{"compound": "(210) Li2PdSn surface", "space_group": "F-43m, #216", "method": "r²SCAN", "work function [eV]": 3.7}